First-principles data

When the reaction O-H* + MoCl5 → O-MoCl4* + HCl at a full inhibitor layer of (tert-butyl)(dimethylamino)dimethylsilane (bound by SiMe2(tBu)(NMe2) + H* → SiC6H15* + C2H7N; 2.1 per nm²), less one molecule per cell, on amorphous SiO2 with 4.1 OH per nm² (1.45 nm² cell, gas at 10 Pa) is calculated with transition-state theory on optB88-vdW//r²SCAN+rVV10 (remark: not checked against measurements; one patch of a glass that a learned potential made; the slab has a lower form; with estimated vibrations), the activation energy of the reaction from the adsorbed state, from the local Arrhenius slope at 400 °C is 0.88 eV, the base-10 logarithm of the unimolecular rate constant from the adsorbed state in s⁻¹ at 400 °C is 6.6, the log10 k_r (reverse reaction, k_r in s⁻¹) at 400 °C is 7.1, the Arrhenius activation energy for product desorption into the gas phase at 400 °C is 0.47 eV, the log10(k_des/s⁻¹) of the gaseous product at 400 °C is 10.8 and the log10 of the fraction of impinging molecules that react at 400 °C is -4.3.